First-principles data

AgCuZnGeTe4 (I-4), -2% biaxial strain in the (001) plane by r2SCAN -> cell length a 6.006 Å, lattice parameter c 12.58 Å, D_calc 5.997 g/cm³, avg. NN distance rNN 2.598 Å, shortest Cu–neighbor distance in the first coordination shell 2.552 Å, longest center-to-vertex distance in the Cu coordination polyhedron 2.552 Å
CoAlCl6 (C2/c) by optB88-vdW -> V/N 20.7 Å³/atom
Mo6TaNb2 (No. 12), uniaxial strain ε = -4.5% along [100] by r2SCAN -> longest center-to-vertex distance in the Mo coordination polyhedron 2.839 Å, average transverse strain 1.659 %
PuTl2Cl6 (No. 164) by HSE06 (remark: doubtful) -> electron effective mass 4.15 m₀